DFT results

We ran DFT (r2SCAN) on Cu1 Mg6 Pd10 (P3̄1m, trigonal) and found that its lightness in the CIE L*a*b* color space is 80, its color coordinate a* is 1, its CIELAB yellow-blue coordinate b* is 5 and its CIE 1976 a,b chroma is 6.
When Mg1 Pd3 Zr2 (P3̄m1, trigonal) is calculated with DFT (r2SCAN), the lightness in the CIE L*a*b* color space is 72, the color coordinate a* is 0.00, the CIELAB yellow-blue coordinate b* is 9 and the CIE 1976 a,b chroma is 9.
When Al5 Cu1 La1 Ni1 (Imm2, orthorhombic) is calculated with DFT (r2SCAN), the lightness in the CIE L*a*b* color space is 82, the color coordinate a* is -1, the CIELAB yellow-blue coordinate b* is 2 and the CIE 1976 a,b chroma is 2.
We ran DFT (r2SCAN) on P5 Te1 Y6 (C2/m, monoclinic) and found that its lightness in the CIE L*a*b* color space is 66, its color coordinate a* is -1, its CIELAB yellow-blue coordinate b* is 0.00 and its CIE 1976 a,b chroma is 1.
We ran DFT (r2SCAN) on Ag2 Pd9 Sc1 (P4/mmm, tetragonal) and found that its lightness in the CIE L*a*b* color space is 81, its color coordinate a* is 3, its CIELAB yellow-blue coordinate b* is -1 and its CIE 1976 a,b chroma is 3.
We ran r2SCAN+rVV10 on Ba1 Ca1 Cu1 Te3 (Cmcm, orthorhombic) and found that its lightness in the CIE L*a*b* color space is 48, its color coordinate a* is -4, its CIELAB yellow-blue coordinate b* is -11 and its CIE 1976 a,b chroma is 12.
When As7 Ga8 N1 (F4̄3m, cubic) is calculated with DFT (r2SCAN), the lightness in the CIE L*a*b* color space is 64, the color coordinate a* is 1, the CIELAB yellow-blue coordinate b* is -6 and the CIE 1976 a,b chroma is 6.
When Ga5 Rh4 Y2 (Fmmm, orthorhombic) is calculated with DFT (r2SCAN), the lightness in the CIE L*a*b* color space is 75, the color coordinate a* is -1, the CIELAB yellow-blue coordinate b* is 8 and the CIE 1976 a,b chroma is 8.
When IrPdZnSn (I-4m2) is calculated with DFT (r2SCAN), the lightness in the CIE L*a*b* color space is 75, the color coordinate a* is 0.00, the CIELAB yellow-blue coordinate b* is 5 and the CIE 1976 a,b chroma is 5.
When Ti3Zn5 (I4/mmm) is calculated with DFT (r2SCAN), the lightness in the CIE L*a*b* color space is 78, the color coordinate a* is 0.00, the CIELAB yellow-blue coordinate b* is 4 and the CIE 1976 a,b chroma is 4.
We ran DFT (r2SCAN) on B3 Nb1 Rh1 (Cmcm, orthorhombic) and found that its lightness in the CIE L*a*b* color space is 79, its color coordinate a* is -3, its CIELAB yellow-blue coordinate b* is 3 and its CIE 1976 a,b chroma is 4.
When Co1 Sn8 (P6̄2m, hexagonal) is calculated with DFT (r2SCAN), the lightness in the CIE L*a*b* color space is 89, the color coordinate a* is 0.00, the CIELAB yellow-blue coordinate b* is 0.00 and the CIE 1976 a,b chroma is 1.
We ran DFT (r2SCAN) on La1 Sn2 Zn2 (I4/mmm, tetragonal) and found that its lightness in the CIE L*a*b* color space is 80, its color coordinate a* is -1, its CIELAB yellow-blue coordinate b* is -2 and its CIE 1976 a,b chroma is 2.
When Ca2Rh3PdGe4 (P-4m2) is calculated with DFT (r2SCAN), the lightness in the CIE L*a*b* color space is 80, the color coordinate a* is 5, the CIELAB yellow-blue coordinate b* is 11 and the CIE 1976 a,b chroma is 12.
When Ag8 Au1 Pt2 (C2/m, monoclinic) is calculated with DFT (r2SCAN), the lightness in the CIE L*a*b* color space is 83, the color coordinate a* is 1, the CIELAB yellow-blue coordinate b* is 7 and the CIE 1976 a,b chroma is 7.
When SrCaRh4 (F-43m) is calculated with DFT (r2SCAN), the lightness in the CIE L*a*b* color space is 86, the color coordinate a* is -3, the CIELAB yellow-blue coordinate b* is 10 and the CIE 1976 a,b chroma is 10.
When Fe1 Pt5 (P6̄2m, hexagonal) is calculated with DFT (r2SCAN), the lightness in the CIE L*a*b* color space is 85, the color coordinate a* is 2, the CIELAB yellow-blue coordinate b* is 4 and the CIE 1976 a,b chroma is 5.
We ran DFT (r2SCAN) on Al4 Pd5 Pt4 (I4/m, tetragonal) and found that its lightness in the CIE L*a*b* color space is 81, its color coordinate a* is 0.00, its CIELAB yellow-blue coordinate b* is 6 and its CIE 1976 a,b chroma is 6.
When Al4 Au8 Y1 (I4/mmm, tetragonal) is calculated with DFT (r2SCAN), the lightness in the CIE L*a*b* color space is 85, the color coordinate a* is -1, the CIELAB yellow-blue coordinate b* is 5 and the CIE 1976 a,b chroma is 5.
When Rh1 Ru5 Ta4 (C2/m, monoclinic) is calculated with DFT (r2SCAN), the lightness in the CIE L*a*b* color space is 80, the color coordinate a* is -1, the CIELAB yellow-blue coordinate b* is -1 and the CIE 1976 a,b chroma is 2.
We ran DFT (r2SCAN) on Cu2 Mg9 Y1 (I4₁/amd, tetragonal) and found that its lightness in the CIE L*a*b* color space is 87, its color coordinate a* is 3, its CIELAB yellow-blue coordinate b* is -2 and its CIE 1976 a,b chroma is 4.
When Pd1 Pt4 Sn3 Sr2 (P4̄m2, tetragonal) is calculated with DFT (r2SCAN), the lightness in the CIE L*a*b* color space is 78, the color coordinate a* is 4, the CIELAB yellow-blue coordinate b* is 7 and the CIE 1976 a,b chroma is 8.
When In1 Ir2 Sn3 Sr2 (Cm, monoclinic) is calculated with DFT (r2SCAN), the lightness in the CIE L*a*b* color space is 72, the color coordinate a* is 3, the CIELAB yellow-blue coordinate b* is 1 and the CIE 1976 a,b chroma is 3.
We ran DFT (r2SCAN) on MoRhPt4 (C2/m) and found that its lightness in the CIE L*a*b* color space is 87, its color coordinate a* is -1, its CIELAB yellow-blue coordinate b* is 1 and its CIE 1976 a,b chroma is 1.
We ran DFT (r2SCAN) on Sr2AgZn3Si4 (P-4m2) and found that its lightness in the CIE L*a*b* color space is 73, its color coordinate a* is 3, its CIELAB yellow-blue coordinate b* is -6 and its CIE 1976 a,b chroma is 7.
We ran DFT (r2SCAN) on Ca3Pd (Cmcm) and found that its lightness in the CIE L*a*b* color space is 85, its color coordinate a* is -3, its CIELAB yellow-blue coordinate b* is 15 and its CIE 1976 a,b chroma is 15.
We ran DFT (r2SCAN) on Fe6 Si1 (R3̄m, rhombohedral) and found that its lightness in the CIE L*a*b* color space is 78, its color coordinate a* is 1, its CIELAB yellow-blue coordinate b* is 3 and its CIE 1976 a,b chroma is 3.
We ran DFT (r2SCAN) on Au1 Ca1 Y1 Zn1 (F4̄3m, cubic) and found that its lightness in the CIE L*a*b* color space is 70, its color coordinate a* is 2, its CIELAB yellow-blue coordinate b* is 0.00 and its CIE 1976 a,b chroma is 2.
We ran DFT (r2SCAN) on SrMg11 (I41/amd) and found that its lightness in the CIE L*a*b* color space is 94, its color coordinate a* is 0.00, its CIELAB yellow-blue coordinate b* is -1 and its CIE 1976 a,b chroma is 1.
We ran DFT (r2SCAN) on Co2 Ge7 Y3 (Cmmm, orthorhombic) and found that its lightness in the CIE L*a*b* color space is 79, its color coordinate a* is -2, its CIELAB yellow-blue coordinate b* is 1 and its CIE 1976 a,b chroma is 2.
When Ti2RuPt (P4/mmm) is calculated with DFT (r2SCAN), the lightness in the CIE L*a*b* color space is 75, the color coordinate a* is 4, the CIELAB yellow-blue coordinate b* is -1 and the CIE 1976 a,b chroma is 4.
When Al1 In2 Ir2 Pd1 Zr3 (Amm2, orthorhombic) is calculated with DFT (r2SCAN), the lightness in the CIE L*a*b* color space is 78, the color coordinate a* is 0.00, the CIELAB yellow-blue coordinate b* is 1 and the CIE 1976 a,b chroma is 1.